Calculated properties

trigonal CoPd$_2$Al$_3$ [P$\bar{3}$m1]; LAK; atomic volume: 13.8 Å³ per atom
tetragonal BaMgAlSn$_2$ [I$\bar{4}$m2]; HISS; atomic volume: 28.1 Å³ per atom
monoclinic Ga$_3$AlN$_2$P$_2$ [Cm]; GGA-PBEsol; θ$_D$^el: 503.4 K
VPt3 [Fmmm]; PBEsol+SOC; DOS near E$_F$ (about ±0.4 eV): 0.968 states/eV per atom; largest on-site spin moment: 0.586 Bohr magnetons; maximum absolute site-resolved orbital moment m$_{orb}$: 0.052 Bohr magnetons [measured: VPt3 (phase not stated): ordered moment = 1 μB (for V, 1.7 K, atomically ordered)]